r2SCAN molecular dynamics gives the recoil ejection of OH from the surface of hydroxylated monoclinic HfO2(-111), with 2.3 terminal OH, 2.3 bridging OH and 2.3 H2O per nm² (1.31 nm² cell, 0 K, one simulation of a 8.088 eV kick along the outward normal to the whole OH unit, which is anchored by 1 O-Hf bond and whose O sits 0.56 Å below the top atom) (remark: the fragment may still share charge with the slab where its flight was stopped) a restoring force on the OH group at t = 50.29 fs of 0.80 eV/Å, a restoring force on the OH group at t = 59.24 fs of 0.54 eV/Å, a restoring force on the OH group at t = 70.11 fs of 0.35 eV/Å and a restoring force on the OH group at t = 81.09 fs of 0.19 eV/Å.